{"compound": "Al2Ga3InN6", "space_group": "No. 21", "system": "neutral interstitial H (H(i)), 24-atom cell, chemical potentials of the pure elements", "method": "SevenNet-0 (machine-learned potential)", "formation energy [eV]": 1.5}
{"compound": "Sn3Pt12Ti", "space_group": "No. 123", "method": "DFT-r2SCAN", "lattice constant a [Å]": 3.993, "lattice constant c [Å]": 16.06}
{"compound": "ZnNi2V", "space_group": "No. 123", "system": "(110) surface plane, 7.2 Å thick film", "method": "DFT-r2SCAN", "density of states within about 0.2 eV of the Fermi level [states/eV per atom]": 0.924}
{"compound": "Ir3MnLa2Si4", "space_group": "No. 21", "system": "substitutional Al on the Si site (Al(Si)) (site 3 of 3), 1/12 substitution", "method": "DFT-PBEsol", "substitution energy [eV]": 1.0}
{"compound": "Pb4SSe2Te", "space_group": "P-1", "system": "neutral S vacancy, 32-atom cell, from the pure elements", "method": "PET-OMat-S (machine-learned potential)", "formation energy [eV]": 2.0}
{"compound": "Zr2HfSe3Te3", "space_group": "No. 8", "system": "2D sheet, layer count 2", "method": "r²SCAN+D3(BJ)", "cleavage energy [J/m²]": 0.4}
{"compound": "Sn2Ni", "space_group": "No. 62", "system": "(100) surface plane, 10.1 Å thick film", "method": "DFT-HSE06", "work function [eV]": 4.3}
{"compound": "SrTa4O11", "space_group": "P6322", "system": "Te substituting for Ta (site 2 of 2), 1 in 8", "method": "DFT-r2SCAN", "computed gap between filled and empty levels [eV]": 0.000}